Calculated properties

the gas-phase reaction SiH3(NHEt) → SiH4 + HN=CHMe by r2SCAN-D4//PBE0-D3(BJ) (remark: not checked against measurements) → ΔrH(298 K) 130.7 kJ mol⁻¹
gas-phase reaction Al(iPr-amd)(CH3)2 → Al(CH3)3 + CH3CH(CH3)NCNCH(CH3)CH3, iPr-amd: N,N'-diisopropylacetamidinate by ωB97M(2)//PBE0-D3(BJ) (remark: not checked against measurements) → heat of reaction, ΔH, at 298 K 268.8 kJ mol⁻¹
gas-phase reaction SnH3(NEtMe) → SnH3(NHMe) + C2H4 by ωB97M-V//PBE0-D3(BJ) (remark: not checked against measurements) → ΔrH(298 K) 78.3 kJ mol⁻¹, G(products) − G(reactants) at 298 K and 1 bar 29 kJ mol⁻¹, G(products) − G(reactants) at 500 K and 1 bar -5 kJ mol⁻¹, G(products) − G(reactants) at 700 K and 1 bar -39 kJ mol⁻¹
gas-phase reaction Al(NEtMe)3 + NH3 → Al(NH2)(NEtMe)2 + HNEtMe by ωB97M(2)//PBE0-D3(BJ) (remark: not checked against measurements) → ΔrH(298 K) -5.3 kJ mol⁻¹
gas-phase reaction cyclo[C(CH3)CH2CH2CH2CH] → cyclo[C(CH3)CHCH2CH2CH] + H by optB88-vdW//PBE0-D3(BJ) (remark: not checked against measurements) → heat of reaction, ΔH, at 298 K 342.0 kJ mol⁻¹
HfF₄ + Si₂H₆ → Hf(SiH₃)F₃ + SiH₃F (silylation, gas phase) by ωB97M-V//ωB97X-D3(BJ) (remark: not checked against measurements) → reaction enthalpy ΔHr (298 K) 91.0 kJ mol⁻¹, Gibbs free energy of reaction at 100 °C and 1 bar 84.5 kJ mol⁻¹, Gibbs free energy of reaction at 200 °C and 1 bar 83.4 kJ mol⁻¹, Gibbs free energy of reaction at 300 °C and 1 bar 82.5 kJ mol⁻¹, Gibbs free energy of reaction at 400 °C and 1 bar 81.7 kJ mol⁻¹
gas-phase reaction WCl5 + SiH(OSiH3)3 → W(Si(OSiH3)3)Cl4 + HCl, second reactant: a molecular model of a hydride; surface modeled: silica by r2SCAN-D4//ωB97X-D3(BJ) (remark: not checked against measurements; the new group bends back onto the metal, which a surface may not allow; strong spin-orbit coupling is left out) → reaction enthalpy ΔHr (298 K) 76.4 kJ mol⁻¹
gas-phase reaction Co(MeCp)2 + H2O → Co(MeCp)(OH) + MeCpH by PBE0-D3(BJ) (remark: not checked against measurements; a ground state's spin is unsure) → ΔrH(298 K) 95.0 kJ mol⁻¹, reaction entropy ΔSr (298 K, 1 bar) 70 J/(mol K)